Calculations on monoclinic SbAsSe3 (P2_1/c) (light: 638, lifetime: 1, gap: HSE06, bands: semilocal, electron mobility: 45, hole mobility: 70, shift: -0.06) with a photovoltaic cell's simulation (drift-diffusion from r2SCAN+rVV10 and HSE06, with an input set by hand) (remark: with an input set by hand) yield a ηPV (638 nm laser illumination) of 26.3 %, an open-circuit voltage (VOC) at a laser wavelength of 638 nm of 1.00 V, a short-circuit current per unit incident power under 638 nm laser illumination of 422 mA/W and a J–V curve fill factor at a laser wavelength of 638 nm of 62 %.
With a photovoltaic cell's simulation (drift-diffusion, with HSE06's gap and AMSET on r2SCAN's bands), we obtain for orthorhombic BaLu2O4 (barium lutetium oxide) (Pnma) a ηPV (638 nm laser illumination) of 0.00 %.